Formula  Space group  Method  Wavenumber of the lowest-lying optical phonon at the Brillouin zone centre (negative if imaginary) [cm^-1]
ordered HfS₁.₇₅Se₀.₂₅  R3m  PET-MAD-S 1.6 (machine-learned potential)  53.87